DFT results

* SnPO3F [R3, #146]: DFT (r2SCAN) E_form -2.20 eV/atom